First-principles data

## a-InZnO (In:Zn = 1:2), O atom (bonded to 2 In and 1 Zn; to 3 In and 1 Zn without the defect; 3.18 Å from the defect) at an O vacancy holding one H (charge +1; as H on metal; the missing O was bonded to 3 In and 1 Zn; nearest metals Zn at 2.1 Å, In at 2.1 Å, In at 2.6 Å, In at 3.1 Å and In at 3.2 Å)
HSE06 on r2SCAN geometries results
remark: such values missed their lab check; a learned potential made the glass
quadrupole coupling C_Q of ¹⁷O: 4.61 MHz

## amorphous Ga₂O₃ (a-Ga₂O₃), O atom (bonded to 3 Ga; 2.65 Å from the defect) at interstitial H (charge -1; as H on metal; nearest metals Ga at 1.6 Å, Ga at 2.5 Å, Ga at 2.6 Å, Ga at 2.8 Å and Ga at 3.7 Å)
LAK on r2SCAN geometries results
remark: such values missed their lab check; a learned potential made the glass; usually not the lowest form at this charge; includes a lasting rearrangement of the glass
quadrupole coupling C_Q of ¹⁷O: 5.77 MHz